We ran r²SCAN on interstitial hydrogen segregated at the Ti$_5$Si$_3$(0001)/Si(111) interface (1.95×10¹⁴/cm²) (remark: the contact is strongly strained; an idealized interface; this method failed its lab check) and found that its E(interstitial in Si interior) − E(main interface site) is 1.68 eV, its ΔE (main interface site → interfacial interstitial site) is 0.00 eV and its ΔE (main interface site → interstitial site in bulk Ti$_5$Si$_3$) is -0.53 eV.

When Cc Cu2SiS3(010) on R-3m RbHoO2(10-14) is calculated with r²SCAN+rVV10 with HSE06 band edges (remark: 4f levels left out), the band offset VBM(Cu$_2$SiS$_3$) − VBM(RbHoO$_2$) is 1.30 eV and the band offset CBM(Cu$_2$SiS$_3$) − CBM(RbHoO$_2$) is -1.25 eV.

We ran r²SCAN with HSE06 band edges on Mo$_3$Si deposited on Ge(001) and found that its n-type SBH is 0.46 eV and its p-type SBH is 0.19 eV.

We ran r²SCAN with hybrid band edges on the GaN–amorphous Hf$_{0.5}$Ti$_{0.5}$O$_{1.71}$N$_{0.19}$ interface (remark: a learned potential made the glass; this method failed a lab check: barrier for electrons) and found that its conduction band offset (barrier for electrons) is 0.828 eV.